Computed values

At the r²SCANh level, F₇Pb₂Y (space group P1) shows a formation energy of -3.37 eV per atom.
At the DFT-r2SCAN level, S₄Yb₂Zr (space group C2/m) shows a formation energy of -2.17 eV per atom.
At the r²SCAN+rVV10 level, pyrite-type SiP2 (space group Pa-3) shows a formation energy of -0.17 eV per atom.
According to r²SCAN+rVV10, HfTiSe6 (space group Pm) has a formation energy of -1.06 eV per atom.
At the DFT-r2SCAN level, AgAl₂LiS₄ (space group I4̄) shows a formation energy of -1.20 eV per atom.
According to DFT-r2SCAN, Ba₃Ge₁₅Si₈ (space group Pm3̄n) has a formation energy of -0.11 eV per atom.
At the DFT-r2SCAN level, CdCrKO₃ (space group P3m1) shows a formation energy of -1.74 eV per atom.
At the r²SCAN+rVV10 level, silver bismuth tetraiodide (space group P2/m) shows a formation energy of -0.41 eV per atom.
At the DFT-r2SCAN level, MnOs₂V (space group Fm3̄m) shows a formation energy of -0.24 eV per atom.
At the DFT-r2SCAN level, UReOs (space group Cmcm) shows a formation energy of -0.12 eV per atom.
According to r²SCAN+U, FeO₄Pb (space group P2/c) has a formation energy of -1.12 eV per atom.
According to DFT-PBE, KPt₂Se₃ (space group R3̄m) has a formation energy of -0.65 eV per atom.
According to r²SCAN+rVV10, chromium oxide hydroxide (space group P2₁3) has a formation energy of -1.89 eV per atom. Measurements on Cr2O3(H2O) (phase not stated) find a formation enthalpy of -360 kcal/mol (298 K).
At the DFT-r2SCAN level, Gd2LuAlS6 (space group P21/c) shows a formation energy of -2.05 eV per atom.
According to r²SCAN+U, F₄NiRb (space group P2₁/c) has a formation energy of -2.35 eV per atom.
According to DFT-PBE, Cs₄Se₄Zr (space group P4̄2₁c) has a formation energy of -1.32 eV per atom.
According to r²SCAN+rVV10, AgAu₂CsS₂ (space group C2/m) has a formation energy of -0.52 eV per atom.
According to DFT-r2SCAN, CoCuLu₂O₆ (space group P2₁/c) has a formation energy of -2.43 eV per atom.
At the DFT-PBE level, BCuS (space group R3m) shows a formation energy of 0.11 eV per atom.
At the DFT-r2SCAN level, C-type thulium disilicate shows a formation energy of -3.55 eV per atom.
According to DFT-r2SCAN, Al₂CdNbZr₃ (space group Pmmm) has a formation energy of -0.36 eV per atom.
At the r²SCAN+U level, NaFe2O3 (space group C2/m) shows a formation energy of -1.63 eV per atom.
At the DFT-r2SCAN level, SrOsF8 (space group P-42m) shows a formation energy of -2.50 eV per atom.
According to DFT-PBE, Os₅Si₃Zr₄ (space group Amm2) has a formation energy of -0.53 eV per atom.
At the r²SCAN+rVV10 level, Br₄F₂Rb₂Ta (space group C2/m) shows a formation energy of -2.14 eV per atom.
At the r²SCAN+U+rVV10 level, F₈MnSb (space group C2/c) shows a formation energy of -2.53 eV per atom.
According to r²SCAN+rVV10, HgTe₃Tl₄ (space group Ibam) has a formation energy of -0.29 eV per atom.
According to r²SCAN+U, Na4Co3O8 (space group P4132) has a formation energy of -1.33 eV per atom.
According to DFT-r2SCAN, B₆HfScW₂ (space group Amm2) has a formation energy of -0.76 eV per atom.
According to DFT-r2SCAN, Hf₃N₆Zr₂ (space group C2/m) has a formation energy of -1.86 eV per atom.
According to r²SCAN+rVV10, CdMg₃Se₄ (space group Amm2) has a formation energy of -1.23 eV per atom.
At the DFT-PBEsol level, As₄LaRu₄Sr (space group C2/m) shows a formation energy of -0.72 eV per atom.